First-principles data

Compound & Space group & System & Functional & Remark & Result \\
\hline
α-In$_{2}$Se$_{3}$-type In$_{2}$SeTe$_{2}$ monolayer ordered Se-In-Te-In-Te upward & - & relaxed from a polar start, fourfold metal below and sixfold above & DFT (r2SCAN) & not checked against measurements; rough, as the gap is nearly or fully closed & calculated bandgap 0.1 eV \\
Nb$_{4}$N$_{3}$ & I4/mmm & N-site Si (Si$_{N}$), the lowest of the inequivalent sites & RPBE on r2SCAN geometries & not checked against measurements & Si impurity formation energy, referenced to bulk Si and N$_{2}$ 4.58 eV \\
fluorine loss from adsorbed SiFN(CH$_{3}$)$_{2}$ (SiFN(CH$_{3}$)$_{2}$* → SiN(CH$_{3}$)$_{2}$* + F*) on the Ni/Si-terminated NiSi(010) slab with bulk axes b < a < c & - & - & rev-vdW-DF2 & this method missed its lab check & E$_{TS}$ − E$_{IS}$, with the adsorbed reactant as initial state 0.97 eV \\
aluminium nitride & - & Al-site B neighboring Al-site Hf (B$_{Al}$–Hf$_{Al}$), in its lowest form at each charge & DD-r2SCAN & not checked against measurements & (0/+) CTL above the VBM 5.19 eV; pressure dependence of the (+1/0) level above E$_{V}$, d(E$_{T}$ − E$_{V}$)/dP 6 meV/GPa; pressure coefficient of the depth of the (+1/0) charge transition level below the conduction band edge 38 meV/GPa \\
α-cristobalite SiO2(101) with 4.9 single silanols per nm² & - & band of the symmetric Mo-Cl stretch of Cl bonded to Mo (one mode per cell) at the reacting site before the step O-MoCl4* + SiH4 → O-MoHCl3* + SiH3Cl (earlier: MoCl5 binds at O-H and loses Cl as HCl), 1.6 nm² cell & rev-vdW-DF2 & such values missed their lab check in r2SCAN+rVV10 & band position (harmonic approximation) 391 cm-1 \\
rhenium & P6$_{3}$/mmc & free-standing (0001) slab, 0.67 nm thick,, 3 atomic layers & PBEsol + non-self-consistent spin-orbit coupling on rescaled r2SCAN geometries & - & density of states at the Fermi level 1.14 states/(eV atom) \\
rearranged form of amorphous HfO2 with F, then modified (added HF: 3.3 per nm²) & - & recoil ejection of OH from the surface, kick along the outward normal to the group OH as a whole, which has 3 O-Hf bonds to the surface and whose O lies 3.07 Å below the highest atom, 1.19 nm² cell at 0 K, one trajectory after a recoil of 8.114 eV & r2SCAN molecular dynamics & a learned potential made the glass & magnetization integrated over the atomic spheres of the OH at 5.74 fs 0.00 Bohr magnetons; magnetization integrated over the atomic spheres of the OH at 12.19 fs 0.00 Bohr magnetons; magnetization integrated over the atomic spheres of the OH at 18.68 fs 0.00 Bohr magnetons; magnetization integrated over the atomic spheres of the OH at 29.12 fs 0.00 Bohr magnetons; magnetization integrated over the atomic spheres of the OH at 42.58 fs 0.51 Bohr magnetons; magnetization integrated over the atomic spheres of the OH at 58.92 fs 0.60 Bohr magnetons \\
β-Si$_{3}$N$_{4}$(10$\bar{1}$0) surface terminated with 4.5 NH$_{2}$ and 4.5 NH per nm² & - & band of the antisymmetric C-H stretch of CH3 bonded to N (the 3rd highest in wavenumber of 3 such; one mode per cell) at the reacting site after the step N-H* + Hf(NMe2)4 → N-Hf(NMe2)3* + HNMe2, 1.3 nm² cell & r2SCAN+rVV10 & the product may have lower forms & average length of the stretching bonds 1.108 Å; longitudinal Cartesian force constant between the bonded atoms 25.4 eV/Å² \\